Simulation summary

## monoclinic Hf$_3$Zr$_2$Ti$_2$N$_7$ in C2/m
HSE06 hybrid DFT results
remark: doubtful: it includes the strain energy of another functional's geometry
formation energy from the elements: -1.77 eV/atom

## Au2Cu13 in P-1, (001) surface, 11.0 Å film
EAM (force field) results
surface formation energy: 1.48 J m-2